[ωB97X-D3(BJ)] product complex of the gas-phase ligand exchange Cu(iPr-amd) + AlH3 → CuH + AlH2(iPr-amd), singlet; iPr-amd: N,N'-diisopropylacetamidinate: C-Al Mayer bond order (additional bond between the two reactants) = 0.13, total Hirshfeld charge on the first reactant's atoms = 0.21 e